DFT results

Calculations on adsorbed atomic Si on the (111) surface of cubic copper (Cu) [Fm$\bar{3}$m] (unreconstructed vicinal (557), A steps (close-packed, square microfacet), 12.4 Å terraces, Si at the step, one per 7.6 Å of step, bonded to 2 step-foot, 2 step-edge and 1 terrace Cu) with RPBE on rescaled PBEsol geometries (remark: not checked against measurements) yield a relative energy ΔE with respect to the most favorable terrace site of -0.89 eV.